Fm-3m MgO(100)/F-43m GaAs(100), lattice match 2 / r²SCAN+rVV10 with HSE06 band edges / valence band discontinuity ΔEv (positive if higher in MgO) -3.10 eV / conduction band discontinuity ΔEc (positive if higher in MgO) 2.29 eV; vs observed: the interface of GaAs with MgO: conduction band offset = 2.2 eV (MgO's edge is the higher, n-type GaAs); the interface of MgO with GaAs: valence band offset = 4.2 eV (in size, (001) face, MgO on GaAs(001), photoemission)
Fm-3m KCl(110)/P6_3/m Ba4Ta2O9(0001), lattice match 2 / r²SCAN+rVV10 with HSE06 band edges / valence band discontinuity ΔEv (positive if higher in KCl) -1.48 eV / conduction band discontinuity ΔEc (positive if higher in KCl) -0.482 eV
P4_2/mnm MgF2(100)/I4/mmm Ba2ZrO4(001) / r²SCAN+rVV10 with HSE06 band edges / valence band discontinuity ΔEv (positive if higher in MgF2) -3.98 eV / conduction band discontinuity ΔEc (positive if higher in MgF2) 1.04 eV
F-43m CdS(110) on P-3m1 Ba3MgNb2O9(11-20) / r²SCAN+rVV10 with HSE06 band edges / valence band discontinuity ΔEv (positive if higher in CdS) 1.37 eV / conduction band discontinuity ΔEc (positive if higher in CdS) -0.776 eV
Pna2_1 ZnSiN2(100)/P6_3mc AlN(10-10) / r²SCAN+rVV10 with HSE06 band edges / valence band discontinuity ΔEv (positive if higher in ZnSiN2) 0.494 eV / conduction band discontinuity ΔEc (positive if higher in ZnSiN2) -0.271 eV
Fm-3m KF(100) on I4/mcm KN3(001) / r²SCAN+rVV10 with HSE06 band edges / valence band discontinuity ΔEv (positive if higher in KF) -1.16 eV / conduction band discontinuity ΔEc (positive if higher in KF) 1.72 eV
P6_3mc ZnO(11-20)/Cm AlGa3N4(010) [wurtzite (11-20)] / r²SCAN+rVV10 with HSE06 band edges / valence band discontinuity ΔEv (positive if higher in ZnO) -0.649 eV / conduction band discontinuity ΔEc (positive if higher in ZnO) -1.86 eV
F-43m AlAs(110)/Cm ScAl3N4(010) [wurtzite (11-20)] / r²SCAN+rVV10 with HSE06 band edges / valence band discontinuity ΔEv (positive if higher in AlAs) 1.69 eV / conduction band discontinuity ΔEc (positive if higher in AlAs) -1.37 eV
F-43m ZnS(110)/R-3m Sb2Te2Se(0001) / r²SCAN+rVV10 with HSE06 band edges / valence band discontinuity ΔEv (positive if higher in ZnS) -1.81 eV / conduction band discontinuity ΔEc (positive if higher in ZnS) 1.39 eV
R-3m CdCN2(11-20)/P-3m1 SnS2(0001) / r²SCAN+rVV10 with HSE06 band edges / valence band discontinuity ΔEv (positive if higher in CdCN2) 1.54 eV / conduction band discontinuity ΔEc (positive if higher in CdCN2) 2.86 eV
P6_3mc InN(11-20)/Pm-3m KZnF3(110) / r²SCAN+rVV10 with HSE06 band edges / valence band discontinuity ΔEv (positive if higher in InN) 2.38 eV / conduction band discontinuity ΔEc (positive if higher in InN) -3.31 eV
Fm-3m CaF2(110)/Pna2_1 ZnSiN2(010) / r²SCAN+rVV10 with HSE06 band edges / valence band discontinuity ΔEv (positive if higher in CaF2) -3.60 eV / conduction band discontinuity ΔEc (positive if higher in CaF2) 1.02 eV
Fd-3m Ge(111) on Fm-3m HfO2(111) / r²SCAN+rVV10 with HSE06 band edges / valence band discontinuity ΔEv (positive if higher in Ge) 3.19 eV / conduction band discontinuity ΔEc (positive if higher in Ge) -1.57 eV; vs observed: the interface of Ge with HfO2: valence band offset = 3 eV (Ge's edge is the higher, MOCVD film, internal photoemission), conduction band offset = 2.2 eV (HfO2's edge is the higher, film, oxide grown by MBE, internal photoemission)
I-42d CdSnAs2(101)/I4_1/amd ZrSiO4(100) / r²SCAN+rVV10 with HSE06 band edges / valence band discontinuity ΔEv (positive if higher in CdSnAs2) 4.25 eV / conduction band discontinuity ΔEc (positive if higher in CdSnAs2) -2.05 eV
P6_3mc GaN(10-10)/P4_2/nmc ZrO2(101), lattice match 2 / r²SCAN+rVV10 with HSE06 band edges / valence band discontinuity ΔEv (positive if higher in GaN) 2.05 eV / conduction band discontinuity ΔEc (positive if higher in GaN) -0.444 eV; vs observed: the interface of GaN with ZrO2: valence band offset = 1 eV (GaN's edge is the higher, film, ZrO2 by atomic layer deposition, XPS), conduction band offset = 1.2 eV (ZrO2's edge is the higher, film, ZrO2 by atomic layer deposition, XPS)
I41/a CaWO4(001) on P-1 HfZrO4(001) [baddeleyite (001)] / r²SCAN+rVV10 with HSE06 band edges / valence band discontinuity ΔEv (positive if higher in CaWO4) -0.603 eV / conduction band discontinuity ΔEc (positive if higher in CaWO4) -0.391 eV
P-3m1 SnS2(0001) on P-3m1 Tm2O2S(0001), fit 2 / r²SCAN+rVV10 with HSE06 band edges (remark: 4f levels left out) / valence band discontinuity ΔEv (positive if higher in SnS2) -1.47 eV / conduction band discontinuity ΔEc (positive if higher in SnS2) -3.32 eV
R-3m CdCl2(0001)/P-3m1 Ge2Sb2Te5(0001) / r²SCAN+rVV10 with HSE06 band edges / valence band discontinuity ΔEv (positive if higher in CdCl2) -4.17 eV / conduction band discontinuity ΔEc (positive if higher in CdCl2) 0.361 eV
P4_2/nmc HfO2(001)/Pca2_1 CoAsS(010) / r²SCAN+rVV10 with HSE06 band edges / valence band discontinuity ΔEv (positive if higher in HfO2) -2.69 eV / conduction band discontinuity ΔEc (positive if higher in HfO2) 1.83 eV
Pnma NaMgF3(001)/Pm-3m SrMnO3(110), lattice match 2 / r²SCAN+rVV10 with HSE06 band edges / valence band discontinuity ΔEv (positive if higher in NaMgF3) -3.13 eV / conduction band discontinuity ΔEc (positive if higher in NaMgF3) 4.53 eV
I4/mmm BaO2(001)/P-43m Cu3TaSe4(100) / r²SCAN+rVV10 with HSE06 band edges / valence band discontinuity ΔEv (positive if higher in BaO2) -0.657 eV / conduction band discontinuity ΔEc (positive if higher in BaO2) 0.805 eV
Fm-3m NaBr(100) on F-43m InP(100) / r²SCAN+rVV10 with HSE06 band edges / valence band discontinuity ΔEv (positive if higher in NaBr) -2.77 eV / conduction band discontinuity ΔEc (positive if higher in NaBr) 1.18 eV
F-43m CuI(110)/Pbcn MgTe2O5(001) / r²SCAN+rVV10 with HSE06 band edges / valence band discontinuity ΔEv (positive if higher in CuI) -0.350 eV / conduction band discontinuity ΔEc (positive if higher in CuI) -1.07 eV
P63/mmc MoTe2(0001) on Fm-3m CsF(100) / r²SCAN+rVV10 with HSE06 band edges / valence band discontinuity ΔEv (positive if higher in MoTe2) 2.00 eV / conduction band discontinuity ΔEc (positive if higher in MoTe2) -4.13 eV